First-principles data

Formula; System; Method; Remark; Shortest distance from the molecule's H to the surface's Cl [Å]; net Bader charge on the adsorbed molecule [e]
Cl-terminated monoclinic HfO₂(1̄11) (2.3 terminal and 6.9 bridging Cl nm⁻²); (cyclopentadienyl)tris(dimethylamido)hafnium adsorbed, 1.31 nm² periodic slab model; r2SCAN+rVV10; includes the strain of a crowded layer; 2.79; 0.04